compound & space group & system & theory & remark & net spin magnetisation per cell [μ_B] & largest atomic spin magnetic moment [μ_B] \\
\hline
WO3 & P-421m & Pd substituting for W, 1 in 8 & TASK & - & 2 & 0.824 \\
lanthanum stannate pyrochlore & - & arsenic atom occupying an oxygen lattice site (As_{O}) (next to 4 La), 1 in 28 & GGA-PBEsol & - & 1 & 0.413 \\
In8Se7S & P3m1 & neutral indium vacancy (V_{In}) (site 2 of 8), 48-atom cell & HISS & doubtful & 0.500 & 0.043 \\
FrICl2 & R-3m & Se substituting for I, 1 in 8 & r²SCAN & - & 1 & 0.475 \\